First-principles data

Q: What does DFT-PBEsol give for Hf5TiRh8In2 [P2/m]?
A: The formation energy from the elements is -0.79 eV/atom.